DFT results

crystal & symmetry & system & method & remark & net spin within the atom's Voronoi cell [electrons] \\
\hline
monoclinic HfO$_{2}$ & P2$_{1}$/c, #14 & complex formed by a substitutional W impurity at the Hf site and a substitutional Y impurity at the Hf site, charge 0, spin 1/2, about C1 symmetry, nucleus: Hf with 7 O at 2.04 to 2.23 Å, 3.4 Å from the atom with the most spin & r2SCAN on HSE06 geometries & - & 0.007 \\
3C-SiC & - & substitutional Fe impurity at the Si site, 3C polytype, charge 0, spin 2, about C3v symmetry, nucleus: Si with 4 C at 1.86 to 1.89 Å, 3.09 Å from the atom with the most spin, mean of 6 alike & r2SCAN on HSE06 geometries & may be spin-contaminated & 0.023 \\